DFT results

Formula, Symmetry, System, Functional, Result
ordered PtSe₁.₅Te₀.₅, No. 156, [11̄00] axis strained uniaxially by -2%, optB88-vdW, N(E) within ~0.2 eV of EF 0.283 states/eV per atom; strain energy 2.939 meV/atom; uniaxial stress σ (positive in tension) -2.032 GPa
Zn₃Au₂Pt, No. 123, fixed NiAu₂Zn₃ cell, r2SCAN+rVV10, N(E) within ~0.2 eV of EF 0.294 states/eV per atom
Pd₃CaB, No. 99, -, HSEsol, N(E) within ~0.2 eV of EF 0.345 states/eV per atom
Ga₂PdPt₃Y₂, No. 156, -, TM, N(E) within ~0.2 eV of EF 0.519 states/eV per atom
BaPd2Cu3, P6/mmm, on the lattice of BaNi2Cu3, DFT (r2SCAN), N(E) within ~0.2 eV of EF 0.253 states/eV per atom; isotropically averaged Drude plasma energy 4.966 eV; ab-plane unscreened plasma frequency 4.963 eV; Drude plasma energy ħω_p along the c axis 4.972 eV; ⟨ρλ⟩ (orientational average) 15.07 10⁻¹⁶ Ω m²; resistivity–mean free path product in the basal plane 14.40 10⁻¹⁶ Ω m²
hexagonal hafnium diboride, -, [112̄0] axis strained uniaxially by +1.5%, DFT (r2SCAN), N(E) within ~0.2 eV of EF 0.092 states/eV per atom; strain energy 3.987 meV/atom; uniaxial stress σ (positive in tension) 8.465 GPa
3R-niobium(IV) selenide, No. 160, [112̄0] axis strained uniaxially by -0.5%, DFT (r2SCAN), N(E) within ~0.2 eV of EF 0.911 states/eV per atom; average Fermi velocity 2.368 10⁵ m/s
Cu₂MgBa, No. 166, -, HSE12s, N(E) within ~0.2 eV of EF 0.532 states/eV per atom; average Fermi velocity 6.070 10⁵ m/s
Lu3AgGa2, P4/mmm, -, DFT (PBEsol), N(E) within ~0.2 eV of EF 0.665 states/eV per atom; GH 26.74 GPa; polycrystalline Young's modulus (Hill) 72.01 GPa; elastic stiffness constant C11 93.50 GPa; elastic stiffness constant C12 63.14 GPa; elastic stiffness constant C13 75.78 GPa
HfV2CN2, I4mm, -, DFT (r2SCAN), N(E) within ~0.2 eV of EF 0.531 states/eV per atom; isotropically averaged Drude plasma energy 5.558 eV; ab-plane unscreened plasma frequency 6.752 eV; Drude plasma energy ħω_p along the c axis 1.228 eV; ⟨ρλ⟩ (orientational average) 7.748 10⁻¹⁶ Ω m²; resistivity–mean free path product in the basal plane 5.260 10⁻¹⁶ Ω m²
MnP-type vanadium(II) sulfide, -, "(001) biaxial strain, ε = -1%", vdW-DF2, N(E) within ~0.2 eV of EF 0.922 states/eV per atom; strain energy 2.252 meV/atom; mean in-plane stress σ∥ (positive = tensile) -1.848 GPa
titanium(II) selenide (TiSe), No. 187, fixed TiS cell, DFT (r2SCAN), N(E) within ~0.2 eV of EF 0.160 states/eV per atom; average Fermi velocity 2.571 10⁵ m/s
discandium carbide (Sc₂C), No. 164, "(0001) biaxial strain, ε = -1%", DFT (r2SCAN), N(E) within ~0.2 eV of EF 0.745 states/eV per atom; average Fermi velocity 2.236 10⁵ m/s; strain energy 2.850 meV/atom; mean in-plane stress σ∥ (positive = tensile) -2.631 GPa
NiFePt₂Ca₄N₂, No. 139, "(001)-plane biaxial strain: +1.6%, cell clamped out of plane", r2SCAN+rVV10, N(E) within ~0.2 eV of EF 0.252 states/eV per atom; degree of spin polarisation around EF 60.18 %; largest atomic spin magnetic moment 2.231 μB
VCu3, Pm-3m, -, WC, N(E) within ~0.2 eV of EF 0.679 states/eV per atom; average Fermi velocity 3.506 10⁵ m/s; degree of spin polarisation around EF -11.01 %; largest atomic spin magnetic moment 2.063 μB
Ni4AlGe3, Im-3m, -, r2SCAN+SOC, N(E) within ~0.2 eV of EF 0.378 states/eV per atom